gas-phase adduct of Ta(CH3)3Cl2 with CH3SH preceding protonolysis to Ta(CH3S)(CH3)2Cl2 and CH4, S = 0 / PBE0-D3(BJ)//ωB97X-D3(BJ) (remark: not checked against measurements) / enthalpy change from the free reactants at 298 K -23.1 kJ/mol
F-43m InSb containing 2.3×10²⁰ cm⁻³ of Bi_Sb defects (1.56% of Sb sites), periodic impurity array (q = 0), undoped r2SCAN+rVV10 latt. params., w/o SOC / LAK on r2SCAN geometries (remark: not checked against measurements) / M_rms·V_cell for dopant scattering of electrons (q = 0.83 Å⁻¹, states 0.75 eV from Ec) 27 eV Å³
rhombohedral bismuth(III) selenide [#166], Zr at the Bi position (Zr_{Bi}) / HSE06 / nearest-neighbour Zr–Se distance, charge state +1 2.68 Å / Zr off-site displacement, q = +1 0.18 Å
bare MgO(100), C atom (bonded to 3 H and N; one of 4 alike) of intact adsorbed Hf(NEtMe)4, coverage 0.71 per nm² / PBEsol ΔSCF on r2SCAN+rVV10 geometries (remark: not checked against measurements) / C 1s CLS referenced to C bonded to 3 H and N in free Hf(NMeEt)4, average of 4 like atoms -0.90 eV
Σ3 (112)/[1-10] symmetric tilt boundary in body-centred cubic W, normal tension at 0 K, lateral dimensions held fixed, 20-site periodic bicrystal, 2.7 Å narrowest, boundaries 13 Å apart, 450 eV basis cutoff, strain taken against the clean bicrystal's length / r2SCAN / d_W–W, most-stretched bond, at σ_max 3.46 Å / radius of the largest void, to the nearest nucleus, at the highest stress 2.2 Å / peak sideways sliding between neighbouring atoms at σ_max 0.1 Å
the reaction CF2CCHC(CF2)OH* → CF2CCHC(CF2)O* + H* on Al-terminated θ-CuAl2(001) / harmonic transition-state theory on optB88-vdW//rev-vdW-DF2 (remark: the same calculation in rev-vdW-DF2 missed its lab check on barriers; the surface itself rearranges) / log10 k_fwd (s⁻¹) at 200 °C 6.8 / log10 k_fwd (s⁻¹) at 300 °C 7.9 / log10 k_fwd (s⁻¹) at 400 °C 8.7 / base-10 logarithm of the per-site reverse rate constant in s⁻¹ at 300 °C and unit coverages -1.4
TS1 (Ti(OH)3-OTi(OH)3 + H3PO4, Ti–O cleavage, TiO2 cluster model, aq.), 2 further explicit waters, etchant at 1 mol/L, a path on which the metal first binds the new group; at this point: Ti-O forms / B3LYP-D4/C-PCM / Ti(central)–O(leaving) bond length 1.799 Å / magnitude of the imaginary wavenumber 77 cm⁻¹ / r(Ti–O, forming) 2.909 Å / angle between the incoming and leaving groups at the reaction center 78 °
amorphous InGaZnO4 (cooled at 3 K/ps), O atom (bonded to 3 In and 1 Ga; 2.79 Å from the defect) at an O vacancy (charge 0; the missing O was bonded to 2 In and 1 Ga; nearest metals In at 1.4 Å, In at 2.3 Å, Ga at 2.4 Å, In at 3.1 Å and Zn at 3.2 Å) / r2SCAN (remark: such values missed their lab check; a learned potential made the glass) / ¹⁷O NMR quadrupolar coupling parameter C_Q 4.06 MHz / quadrupolar asymmetry parameter ηQ 0.05
orthorhombic Sb2Se3 [Pnma], interstitial Cu, in the growth that favours it most, with chemical potentials relative to the elements of -0.02 eV for Cu / r2SCAN+rVV10 with HSE06 band edges (remark: a lower state may be missing; not checked against measurements) / defect formation energy of the +3 charge state for EF at the valence band edge -0.67 eV / defect formation energy of the +2 charge state for EF at the valence band edge -0.30 eV / defect formation energy of the +1 charge state for EF at the valence band edge -0.50 eV / defect formation energy of the -1 charge state for EF at the valence band edge 1.78 eV / E_form (EF at midgap) 0.20 eV
Ga-Zn-O in the amorphous phase (Ga:Zn at. ratio 2:1), O atom (bonded to 2 Ga and 2 Zn; 3.00 Å from the defect) at an O vacancy (charge +2; the missing O was bonded to 2 Ga and 1 Zn; nearest metals Ga at 1.9 Å, Ga at 2.0 Å, Zn at 2.0 Å, Zn at 3.2 Å and Ga at 3.3 Å) / r2SCAN (remark: such values missed their lab check; a learned potential made the glass; includes a lasting rearrangement of the glass; the sign means little, as η is near 1) / ¹⁷O NMR quadrupolar coupling parameter C_Q 2.03 MHz / quadrupolar asymmetry parameter ηQ 0.98
TS of the protolysis MoCl3I(g) + HI(g) → MoCl2I2(g) + HCl(g), triplet PES / ωB97X-D3(BJ) / magnitude of the imaginary wavenumber 73 cm⁻¹ / Hirshfeld fragment charge (first reactant) 0.08 e / Nα − Nβ on the first reactant fragment 1.90
N_O with added H near the a-HfO2/a-In3GaZn2O8 interface, within non-crystalline In3GaZn2O8, 2.6 Å from interface no. 1 / HSE06 (remark: one site in one model; a metastable level; the glass itself may hold the carrier; the passivant doesn't stay bonded at the defect; a nearby site is lower; a lower state of another sort isn't counted; includes a wider rearrangement of the stack; this method missed its lab check) / (+5/+4) charge transition level above the VBM of amorphous In3GaZn2O8 1.90 eV
decomposition of *HCOOH to *HCO and *OH on CH2CHCHCH2-modified Ru(0001) (CH2CHCHCH2 coverage 2.0 nm⁻²), simulation cell of 1.02 nm² in the surface plane / rev-vdW-DF2 (remark: not checked against measurements; an adsorbed state may be short-lived) / energy change of the surface reaction, each species adsorbed on its own -0.48 eV
Cl-terminated Si0.5Ge0.5(100)-(2×1) (one Cl per dimer atom), surface Si atom (bonded to Si and 2 Ge, and to In of the adsorbate; 1.9 Å below the adsorbate-free surface's top heavy atom) beside reacted InMe3 (split into CH3ClIn (with Cl from the slab, on Si) and C2H6 (with no bond to the surface)), at a coverage of 0.82/nm² / r2SCAN on r2SCAN+rVV10 geometries (remark: one random arrangement of the alloy; other products may be lower) / ground-state Bader charge of Si 0.12 e / Bader charge on core-ionised Si, counting the hole's positive charge -0.83 e
RuCp2 adsorbed on bare θ-TaN(0001), ending in Ta, 1.12 intact molecules per nm² / rev-vdW-DF2 (remark: the same calculation in r2SCAN+rVV10 missed its lab check; partly dissociated, with a bond stretched by over 18%; the surface is metastable, as it has a lower form) / adsorption energy (negative if bound) -5.09 eV
the reaction HCOOH* → CHOH* + O* on Mo(110) precovered with 1.7 (CH3)3CN per nm², 1.75 nm² cell / harmonic transition-state theory on optB88-vdW//rev-vdW-DF2 (remark: the same calculation in rev-vdW-DF2 missed its lab check on clean surfaces' barriers; any barrier to entering the layer is left out) / log10 of the reactive sticking probability at 300 °C, assuming no blocking by the layer 0.0
adsorbate-free Ge(100) with buckled Ge-Ge dimers in a p(2×2) arrangement, surface Ge atom (bonded to 3 Ge, and to N of the adsorbate; 0.4 Å below the adsorbate-free surface's top heavy atom; one of 3 alike) beside reacted Sn(NMe2)4 (split into C6H18N3Sn (on Ge) and C2H6N (on Ge)), at a coverage of 0.78/nm² / r2SCAN ΔSCF on r2SCAN+rVV10 geometries (remark: its lab check passed, but had no case like this; a 3p hole stands in for the 3d one; other products may be lower) / binding energy Eb of the germanium 3d5/2 level with respect to the vacuum level of the surface without adsorbates (calibrated to one measured line) 34.13 eV / germanium 3d5/2 core-electron binding energy shift (ΔCEBE) from the same level in the substrate 0.33 eV / ΔBE_initial(Ge 3d5/2) vs. substrate peak 0.14 eV / final-state term of ΔEB(Ge 3d5/2) relative to the substrate peak 0.19 eV
α-quartz silica [#154], P-vacancy pair (P_{Si}–V_{Si}), M_tot = 1 μ_B at q = 0, M_tot = 0 μ_B at q = -1, metastable state at q = -1 / HSE06 / (0/−) acceptor level above the valence band 4.37 eV / (0/−) acceptor level below the conduction band 3.45 eV
monoclinic hafnia, S-Cu pair (S_{O}–Cu_{i}), charge 0, spin 1/2, on the O site with 3 Hf at a mean 2.08 Å, about C1 symmetry, nucleus: Cu with 2 O at 1.98 to 2.31 Å, 1 S at 2.20 Å and 4 Hf at 2.65 to 2.84 Å, part of the defect and with the most spin / HSE06 (remark: this charge is never the stable one) / Voronoi atomic spin population ρ 0.275 electrons / s contribution to the site's PAW-sphere spin magnetisation 0.078 electrons / local p-channel spin population (PAW-sphere projection) 0.033 electrons / integrated d spin density inside the atomic PAW sphere -0.002 electrons
substitutional V on the Ta site in amorphous Cu50Ta50, averaged over the different sites / r2SCAN (remark: not checked against measurements; a learned potential made the glass; only 2 sites gave a value; sites were chosen for an easy hop of the host's atom) / binding energy to a neighboring Ta vacancy (positive = attractive) -0.19 eV / Em (hop into adjacent Ta vacancy) 0.40 eV
an O vacancy near the interface of HfO2 on Si(001), 6.5 Å into the amorphous HfO2 from interface 1, the upper (001) face of Si against HfO2, total charge +2, reaction: H in the O vacancy + H on a nearby anion → the vacancy + H2 / HSE06 (remark: one path at one site in one model; the end was held apart, and is no minimum; the H2 is bound to the site; a doubtful saddle; no saddle lies above both ends; not checked against measurements) / Ea,rev 0.00 eV
zinc-blende gallium phosphide, O-Si pair (O_{P}–Si_{Ga}), charge -1, spin 1/2, about C1 symmetry, nucleus: Ga with 3 P at 2.42 to 2.57 Å and 1 Ga at 2.81 Å, with the most spin / r2SCAN on HSE06 geometries (remark: this charge is never the stable one) / Voronoi atomic spin population ρ 0.173 electrons
gaseous GaMeI2, name: diiodo(methyl)gallium / G0W0@ωB97X-D3(BJ)//ωB97X-D3(BJ) / IE of occupied level 1, numbered from the top with degenerate levels merged 9.6 eV
beta-silicon nitride [#176], B-Si pair (B_{Si}–Si_{N}), 3-fold Si-coordinated N site, mean distance 1.73 Å, total magnetic moment 1 μB for q = +1 and 0 μB for q = 0 / r2SCAN + one-dimensional multiphonon theory with HSE06 coupling (remark: the same atoms are lower as another defect; such values missed their lab check badly, and real capture can be far faster) / direct nonradiative multiphonon hole capture cross section at room temperature, initial charge state 0 1.2e-16 cm²